Computed values

the gas-phase dissociation Mo(EtCp)(CO)2(NO) → Mo(EtCp)(CO)(NO) + CO was studied in B2GP-PLYP-D3(BJ)//ωB97X-D3(BJ) (remark: not checked against measurements), where its bond dissociation energy at 0 K equals 2.29 eV.